Crystal	Symmetry	System	Functional	Remark	Result
ScMg2Ni	Cmcm	-	r²SCAN	-	K_0 60 GPa
ErAl3Ge3	R-3	-	r²SCAN	-	ΔE_f -0.34 eV/atom
(0001)-oriented scandium sesquioxide surface	R-3c	-	r²SCAN	-	surface energy σ 1.72 J/m^2
CuNi14CoTh16N32	I4/m	neutral missing N atom (VN), nitrogen-rich environment	r²SCAN	-	ΔE_f 0.40 eV
CaY7Si8Te24	R3	-	r²SCAN	-	theoretical band gap E_g 0.00 eV
Mn8Co13Sb8	I-4m2	(101) surface	r²SCAN	-	surface energy σ 1.64 J/m^2
Y7Th2C3N3F6	Cm	-	r²SCAN, for its lowest face	-	γ_s 0.33 J/m^2; electron work function 2.83 eV
PtCuAu6	Fm-3m	(110) surface	r²SCAN	-	surface energy σ 1.19 J/m^2
W3S7Br4	P21/m	-	HSE06+D3	-	theoretical direct gap E_g^dir 2.56 eV; theoretical E_g (with SOC) 2.40 eV; calculated density 5.32 g/cm3; E_hull (compound itself excluded from the hull) 66 meV atom⁻¹
Li12Mg3Zr6N14	P-3	neutral missing N atom (VN)	r²SCAN	-	vacancy-induced Δμ_tot 0.00 μB
Ba3SrGa2Sb2O12	P63mc	-	r²SCAN	-	shear modulus μ 84 GPa; Young's modulus of elasticity 212 GPa
La3Cr2N6	I4/mmm	compare: mixture	RPBE	-	RPBE equilibrium volume 13.80 Å³ per atom; ΔE_f (RPBE) -0.856 eV/atom; maximum atomic moment m_max at the RPBE level 0.84 μB
BaLa26HfAs26	Pm-3m	-	r²SCAN+rVV10	-	volume 25.7 Å³ per atom
LiTi2V3O12	Cmcm	-	PBEsol	-	ΔE_f -2.59 eV/atom
K2TaNbO6	Pm	-	r²SCAN	-	calculated density 5.79 g/cm3; atomization energy per atom 6.16 eV/atom
K7Na8MoC16	Pm	-	r²SCAN	the magnetic order is undecided	magnetic moment per atom 0.03 μ_B/atom
Mg6ScZr5N12	P2/m	-	r²SCAN	-	K_0 186 GPa
La2CrO6	C2/c	-	r²SCAN	-	ΔE_f -3.04 eV/atom
(0001)-oriented Sb2SiTe4 surface	R-3m	-	r²SCAN+rVV10	-	ionization energy 4.82 eV
Tl3Ag7Zn16Al6Te32	Cm	without spin polarization	HSEsol	-	theoretical band gap E_g 1.43 eV
Mg3Sc6Zr2Te14Se2	R3m	-	r²SCAN+rVV10	-	ΔE_f -1.29 eV/atom
AgBiF4	I41/amd	-	HSE06	-	theoretical band gap E_g 4.77 eV
(21-30)-oriented AgCu3O4 surface	P-6m2	-	r²SCAN	may be polar	surface energy σ 0.93 J/m^2
LiTa3N4	Pm-3m	-	r²SCAN	-	calculated density 12.51 g/cm3; E_hull (compound itself excluded from the hull) 156 meV atom⁻¹; atomization energy per atom 6.80 eV/atom; electronic DOS g(E_F) 0.26 per eV per atom
AuPS	Pnma	-	r²SCAN	-	ΔE_f -0.20 eV/atom
cupric chromate	Cmcm	-	r²SCAN	-	calculated density 4.28 g/cm3; atomization energy per atom 4.56 eV/atom
Na2Co5O10	P1	-	r²SCAN+U+rVV10	-	shear modulus μ 36 GPa; Young's modulus of elasticity 96 GPa
BeAl2SnAs4	Pmn21	interstitial H (H_i)	r²SCAN+rVV10	may include the filling of a band	binding energy for single-H insertion -1.66 eV
LaW2Si2C	P4/mmm	-	r²SCAN	-	surface energy of the most stable facet and termination 0.75 J/m^2; work function Φ for the most stable facet and termination 2.40 eV
Ti6Pt7Ge3As4	R3	compare: mixture	RPBE against the same mixture relaxed again	-	RPBE reaction energy for formation from the competing phases 45 meV atom⁻¹
(1 0 1)-oriented Sb5Se5S2 surface	C2/m	-	r²SCAN+rVV10	-	surface energy σ 0.28 J/m^2
Ba3Cu2O6	I4/mmm	-	r²SCAN	-	calculated density 6.29 g/cm3; E_hull (compound itself excluded from the hull) 89 meV atom⁻¹; atomization energy per atom 4.70 eV/atom; electronic DOS g(E_F) 0.17 per eV per atom